1. CeTiS2 (P-3m1): DFT-PBE bulk modulus 89 GPa
2. half-Heusler ZrCoBi: DFT-r2SCAN density 10.09 g/cm³, energy above competing phases -94 meV/atom, cohesive energy 4.65 eV/atom
3. β-niobium subcarbide (P-31m): r²SCAN+rVV10 volume 14.0 Å³/atom
4. vacancy-ordered double perovskite rubidium hexabromoplatinate: DFT-PBE volume 34.6 Å³/atom
5. GdYN2 (R-3m): DFT-r2SCAN (remark: the magnetic order is undecided) net moment 1.75 μB/atom
6. Li7Mn2Sn4O14 (C2): r²SCAN+U volume 10.4 Å³/atom
7. Ba2La2Mn4O11 (Pmmm): r²SCAN+U volume 12.8 Å³/atom
8. BaBi2O6 (P-31m): G₀W₀@r²SCAN, before the exciton calculated band gap by G0W0, before the exciton 3.18 eV